Calculated properties

low-density amorphous InGaZnO4 (4.75 g/cm³), Zn atom (bonded to 4 O at 1.91 to 2.07 Å), quenched structure 4, no defects by LAK on r²SCAN geometries (remark: such values missed their lab check; a learned potential made the glass) => ⁶⁷Zn quadrupole coupling constant (C_Q) 21.5 MHz